DFT results

r2SCAN predicts that Zr₃PtAl₃ [Cmcm, No. 63] has a ħω_p of 3.65 eV, a root-mean-square Fermi velocity of 4.18 ×10⁵ m/s, a bulk resistivity × electron mean free path of 16.1 ×10⁻¹⁶ Ω m², a ħω_p,min of 2.03 eV, a highest plasma frequency ωp in any direction of 5.41 eV and a product of resistivity and electron mean free path along the most favourable axis of 7.50 ×10⁻¹⁶ Ω m².
r2SCAN gives VCrNiIr [Pmmm] a ħω_p of 5.28 eV, a root-mean-square Fermi velocity of 4.12 ×10⁵ m/s, a bulk resistivity × electron mean free path of 8.07 ×10⁻¹⁶ Ω m², a ħω_p,min of 4.83 eV, a highest plasma frequency ωp in any direction of 6.06 eV and a product of resistivity and electron mean free path along the most favourable axis of 6.51 ×10⁻¹⁶ Ω m².
r2SCAN gives CaGdNi₂Al₄ [Amm2, No. 38] a ħω_p of 3.94 eV, a root-mean-square Fermi velocity of 4.75 ×10⁵ m/s, a bulk resistivity × electron mean free path of 16.4 ×10⁻¹⁶ Ω m², a ħω_p,min of 3.54 eV, a highest plasma frequency ωp in any direction of 4.57 eV and a product of resistivity and electron mean free path along the most favourable axis of 12.8 ×10⁻¹⁶ Ω m².
r2SCAN gives Y₃Rh₂Ga₃ [Cmcm, No. 63] a ħω_p of 2.81 eV, a root-mean-square Fermi velocity of 3.36 ×10⁵ m/s, a bulk resistivity × electron mean free path of 22.6 ×10⁻¹⁶ Ω m², a ħω_p,min of 1.90 eV, a highest plasma frequency ωp in any direction of 3.81 eV and a product of resistivity and electron mean free path along the most favourable axis of 12.8 ×10⁻¹⁶ Ω m².
r2SCAN predicts that La₃CuZn₃ [Imm2, No. 44] has a ħω_p of 2.97 eV, a root-mean-square Fermi velocity of 2.98 ×10⁵ m/s, a bulk resistivity × electron mean free path of 18.6 ×10⁻¹⁶ Ω m², a ħω_p,min of 2.55 eV, a highest plasma frequency ωp in any direction of 3.29 eV and a product of resistivity and electron mean free path along the most favourable axis of 16.1 ×10⁻¹⁶ Ω m².
r2SCAN gives YRh₂In₂ [P2₁/m, No. 11] a ħω_p of 3.53 eV, a root-mean-square Fermi velocity of 4.21 ×10⁵ m/s, a bulk resistivity × electron mean free path of 17.9 ×10⁻¹⁶ Ω m², a ħω_p,min of 2.69 eV, a highest plasma frequency ωp in any direction of 3.92 eV and a product of resistivity and electron mean free path along the most favourable axis of 14.4 ×10⁻¹⁶ Ω m².
r2SCAN predicts that WFePd₁₄ [P4/mmm, No. 123] has a ħω_p of 3.85 eV, a root-mean-square Fermi velocity of 2.94 ×10⁵ m/s, a bulk resistivity × electron mean free path of 12.1 ×10⁻¹⁶ Ω m², a ħω_p,min of 3.38 eV, a highest plasma frequency ωp in any direction of 4.06 eV and a product of resistivity and electron mean free path along the most favourable axis of 11.5 ×10⁻¹⁶ Ω m².
r2SCAN+rVV10 predicts that Bi₃Se₄ [R3̄m, No. 166] has a ħω_p of 3.10 eV, a root-mean-square Fermi velocity of 5.40 ×10⁵ m/s, a bulk resistivity × electron mean free path of 30.4 ×10⁻¹⁶ Ω m², a ħω_p,min of 1.83 eV, a highest plasma frequency ωp in any direction of 3.57 eV and a product of resistivity and electron mean free path along the most favourable axis of 24.7 ×10⁻¹⁶ Ω m².
r2SCAN predicts that CuAgZn6 [P4/mmm] has a ħω_p of 8.28 eV, a root-mean-square Fermi velocity of 14.2 ×10⁵ m/s, a bulk resistivity × electron mean free path of 10.6 ×10⁻¹⁶ Ω m², a ħω_p,min of 8.14 eV, a highest plasma frequency ωp in any direction of 8.55 eV and a product of resistivity and electron mean free path along the most favourable axis of 10.1 ×10⁻¹⁶ Ω m².
r2SCAN gives LaNiSb [P6₃/mmc, No. 194] a ħω_p of 2.22 eV, a root-mean-square Fermi velocity of 3.76 ×10⁵ m/s, a bulk resistivity × electron mean free path of 40.2 ×10⁻¹⁶ Ω m², a ħω_p,min of 1.33 eV, a highest plasma frequency ωp in any direction of 2.55 eV and a product of resistivity and electron mean free path along the most favourable axis of 31.7 ×10⁻¹⁶ Ω m².
r2SCAN gives α-Ta5Si3 [I4/mcm] a ħω_p of 2.50 eV, a root-mean-square Fermi velocity of 3.04 ×10⁵ m/s, a bulk resistivity × electron mean free path of 26.7 ×10⁻¹⁶ Ω m², a ħω_p,min of 2.33 eV, a highest plasma frequency ωp in any direction of 2.81 eV and a product of resistivity and electron mean free path along the most favourable axis of 24.1 ×10⁻¹⁶ Ω m².
r2SCAN predicts that ScHfFeCu [P4mm] has a ħω_p of 4.96 eV, a root-mean-square Fermi velocity of 4.74 ×10⁵ m/s, a bulk resistivity × electron mean free path of 9.95 ×10⁻¹⁶ Ω m², a ħω_p,min of 4.95 eV, a highest plasma frequency ωp in any direction of 4.97 eV and a product of resistivity and electron mean free path along the most favourable axis of 9.22 ×10⁻¹⁶ Ω m².
r2SCAN predicts that Heusler ErCu₂In has a ħω_p of 5.23 eV, a root-mean-square Fermi velocity of 7.43 ×10⁵ m/s and a bulk resistivity × electron mean free path of 14.1 ×10⁻¹⁶ Ω m².
r2SCAN predicts that Nb6FeNi [I4/mmm] has a ħω_p of 4.11 eV, a root-mean-square Fermi velocity of 3.60 ×10⁵ m/s, a bulk resistivity × electron mean free path of 11.8 ×10⁻¹⁶ Ω m², a ħω_p,min of 3.48 eV, a highest plasma frequency ωp in any direction of 4.39 eV and a product of resistivity and electron mean free path along the most favourable axis of 10.7 ×10⁻¹⁶ Ω m².
r2SCAN predicts that Sc₅RuAl₄ [P4/mmm, No. 123] has a ħω_p of 3.19 eV, a root-mean-square Fermi velocity of 4.44 ×10⁵ m/s, a bulk resistivity × electron mean free path of 22.9 ×10⁻¹⁶ Ω m², a ħω_p,min of 2.99 eV, a highest plasma frequency ωp in any direction of 3.28 eV and a product of resistivity and electron mean free path along the most favourable axis of 21.7 ×10⁻¹⁶ Ω m².
r2SCAN predicts that ScRh₄PdGa₂ [P4/mmm, No. 123] has a ħω_p of 2.85 eV, a root-mean-square Fermi velocity of 2.45 ×10⁵ m/s, a bulk resistivity × electron mean free path of 18.0 ×10⁻¹⁶ Ω m², a ħω_p,min of 2.26 eV, a highest plasma frequency ωp in any direction of 3.11 eV and a product of resistivity and electron mean free path along the most favourable axis of 16.4 ×10⁻¹⁶ Ω m².
r2SCAN predicts that RhIr₂Pt [Pmm2, No. 25] has a ħω_p of 7.73 eV, a root-mean-square Fermi velocity of 5.79 ×10⁵ m/s, a bulk resistivity × electron mean free path of 5.15 ×10⁻¹⁶ Ω m², a ħω_p,min of 6.94 eV, a highest plasma frequency ωp in any direction of 8.17 eV and a product of resistivity and electron mean free path along the most favourable axis of 4.67 ×10⁻¹⁶ Ω m².
r2SCAN gives CaAg₂Al₃ [P6/mmm, No. 191] a ħω_p of 5.48 eV, a root-mean-square Fermi velocity of 9.36 ×10⁵ m/s, a bulk resistivity × electron mean free path of 16.0 ×10⁻¹⁶ Ω m², a ħω_p,min of 5.43 eV, a highest plasma frequency ωp in any direction of 5.50 eV and a product of resistivity and electron mean free path along the most favourable axis of 15.8 ×10⁻¹⁶ Ω m².
r2SCAN gives Pd2CuAg3 [P-1] a ħω_p of 6.24 eV, a root-mean-square Fermi velocity of 8.86 ×10⁵ m/s, a bulk resistivity × electron mean free path of 11.5 ×10⁻¹⁶ Ω m², a ħω_p,min of 6.18 eV, a highest plasma frequency ωp in any direction of 6.32 eV and a product of resistivity and electron mean free path along the most favourable axis of 10.8 ×10⁻¹⁶ Ω m².
r2SCAN predicts that Hf3Pt5 [P4/mmm] has a ħω_p of 4.71 eV, a root-mean-square Fermi velocity of 6.24 ×10⁵ m/s, a bulk resistivity × electron mean free path of 14.3 ×10⁻¹⁶ Ω m², a ħω_p,min of 3.78 eV, a highest plasma frequency ωp in any direction of 5.11 eV and a product of resistivity and electron mean free path along the most favourable axis of 11.9 ×10⁻¹⁶ Ω m².
r2SCAN predicts that Ni3B [P21/m] has a ħω_p of 4.31 eV, a root-mean-square Fermi velocity of 3.49 ×10⁵ m/s, a bulk resistivity × electron mean free path of 9.74 ×10⁻¹⁶ Ω m², a ħω_p,min of 3.92 eV, a highest plasma frequency ωp in any direction of 4.55 eV and a product of resistivity and electron mean free path along the most favourable axis of 8.78 ×10⁻¹⁶ Ω m².
r2SCAN predicts that YNiBC [P4/nmm, No. 129] has a ħω_p of 3.37 eV, a root-mean-square Fermi velocity of 5.71 ×10⁵ m/s, a bulk resistivity × electron mean free path of 26.4 ×10⁻¹⁶ Ω m², a ħω_p,min of 3.26 eV, a highest plasma frequency ωp in any direction of 3.43 eV and a product of resistivity and electron mean free path along the most favourable axis of 26.4 ×10⁻¹⁶ Ω m².
r2SCAN gives Sc₂CuZn [P4/mmm, No. 123] a ħω_p of 4.65 eV, a root-mean-square Fermi velocity of 4.73 ×10⁵ m/s, a bulk resistivity × electron mean free path of 11.1 ×10⁻¹⁶ Ω m², a ħω_p,min of 4.16 eV, a highest plasma frequency ωp in any direction of 4.87 eV and a product of resistivity and electron mean free path along the most favourable axis of 10.2 ×10⁻¹⁶ Ω m².
r2SCAN gives Ba2MgAu6Al [R-3m] a ħω_p of 3.95 eV, a root-mean-square Fermi velocity of 6.18 ×10⁵ m/s, a bulk resistivity × electron mean free path of 21.2 ×10⁻¹⁶ Ω m², a ħω_p,min of 2.31 eV, a highest plasma frequency ωp in any direction of 4.56 eV and a product of resistivity and electron mean free path along the most favourable axis of 16.3 ×10⁻¹⁶ Ω m².
r2SCAN gives Y₂PdAu [Amm2, No. 38] a ħω_p of 4.01 eV, a root-mean-square Fermi velocity of 5.09 ×10⁵ m/s, a bulk resistivity × electron mean free path of 16.8 ×10⁻¹⁶ Ω m², a ħω_p,min of 3.24 eV, a highest plasma frequency ωp in any direction of 4.43 eV and a product of resistivity and electron mean free path along the most favourable axis of 14.2 ×10⁻¹⁶ Ω m².
r2SCAN gives La₂NiAl₇Ge₄ [P4̄2₁m, No. 113] a ħω_p of 2.34 eV, a root-mean-square Fermi velocity of 4.24 ×10⁵ m/s, a bulk resistivity × electron mean free path of 43.3 ×10⁻¹⁶ Ω m², a ħω_p,min of 0.98 eV, a highest plasma frequency ωp in any direction of 2.78 eV and a product of resistivity and electron mean free path along the most favourable axis of 31.8 ×10⁻¹⁶ Ω m².
r2SCAN predicts that SrY2In2 [P4/mbm] has a ħω_p of 3.17 eV, a root-mean-square Fermi velocity of 3.88 ×10⁵ m/s, a bulk resistivity × electron mean free path of 22.0 ×10⁻¹⁶ Ω m², a ħω_p,min of 2.34 eV, a highest plasma frequency ωp in any direction of 4.38 eV and a product of resistivity and electron mean free path along the most favourable axis of 12.8 ×10⁻¹⁶ Ω m².
r2SCAN predicts that CoPtGe [P2₁/m, No. 11] has a ħω_p of 4.42 eV, a root-mean-square Fermi velocity of 4.66 ×10⁵ m/s, a bulk resistivity × electron mean free path of 15.1 ×10⁻¹⁶ Ω m², a ħω_p,min of 3.80 eV, a highest plasma frequency ωp in any direction of 5.00 eV and a product of resistivity and electron mean free path along the most favourable axis of 12.7 ×10⁻¹⁶ Ω m².
r2SCAN gives Co₆Ni₃Ir [P2₁/m, No. 11] a ħω_p of 4.11 eV, a root-mean-square Fermi velocity of 3.46 ×10⁵ m/s, a bulk resistivity × electron mean free path of 13.9 ×10⁻¹⁶ Ω m², a ħω_p,min of 3.71 eV, a highest plasma frequency ωp in any direction of 4.43 eV and a product of resistivity and electron mean free path along the most favourable axis of 12.1 ×10⁻¹⁶ Ω m².
r2SCAN predicts that SrCu₂Zn [Pmmn, No. 59] has a ħω_p of 5.49 eV, a root-mean-square Fermi velocity of 7.13 ×10⁵ m/s, a bulk resistivity × electron mean free path of 12.4 ×10⁻¹⁶ Ω m², a ħω_p,min of 2.76 eV, a highest plasma frequency ωp in any direction of 6.66 eV and a product of resistivity and electron mean free path along the most favourable axis of 8.85 ×10⁻¹⁶ Ω m².
r2SCAN predicts that Ni₄In [I4/m, No. 87] has a ħω_p of 5.06 eV, a root-mean-square Fermi velocity of 3.49 ×10⁵ m/s, a bulk resistivity × electron mean free path of 9.59 ×10⁻¹⁶ Ω m², a ħω_p,min of 5.05 eV, a highest plasma frequency ωp in any direction of 5.06 eV and a product of resistivity and electron mean free path along the most favourable axis of 8.76 ×10⁻¹⁶ Ω m².
r2SCAN gives PdPtCu₂ [P4/mmm, No. 123] a ħω_p of 5.84 eV, a root-mean-square Fermi velocity of 4.57 ×10⁵ m/s, a bulk resistivity × electron mean free path of 8.79 ×10⁻¹⁶ Ω m², a ħω_p,min of 5.49 eV, a highest plasma frequency ωp in any direction of 6.00 eV and a product of resistivity and electron mean free path along the most favourable axis of 8.10 ×10⁻¹⁶ Ω m².